Task: estimate the r²SCAN+rVV10 result for an unsupported 6-cation-layer Hf0.5Zr0.5O2 (100) slab cleaved from the monoclinic P21/c phase (2 additional O incorporated as peroxide at each surface, cell area 27 Å², Hf and Zr on alternating atomic planes) (remark: not checked against measurements; rough).
Answer: singlet-to-triplet excitation energy 3.2 eV

Task: estimate the r²SCAN+rVV10 result for an unsupported 6-cation-layer HfO2 (001) slab cleaved from the monoclinic P21/c phase (surface peroxide formed by adding 2 O to each face of the 26 Å² cell) (remark: not checked against measurements; rough).
Answer: singlet-to-triplet excitation energy 3.1 eV

Q: What does r²SCAN+rVV10 give for an unsupported 6-cation-layer ZrO2 (100) slab cleaved from the monoclinic P21/c phase (surface peroxide formed by adding 2 O to each face of the 28 Å² cell) (remark: not checked against measurements; rough)?
A: The singlet-to-triplet excitation energy is 3.1 eV.

Task: estimate the r²SCAN+rVV10 result for free-standing wz-ZnO(10-10) (bulk space group P6_3mc, thickness of 6 cation layers) (pristine surface) (remark: not checked against measurements; rough).
Answer: singlet-to-triplet excitation energy 3.0 eV

Task: estimate the r²SCAN+rVV10 result for a free-standing (0001) film of 6 cation layers cut from wurtzite (P63mc) AlN (2×2 cell, with 4 × (NH2⁻ added on the positive face and H⁺ added on the negative face) per 33 Å² cell) (remark: not checked against measurements; unsure, as the film's gap is nearly or fully closed in r2SCAN+rVV10; rough).
Answer: singlet-to-triplet excitation energy 1.0 eV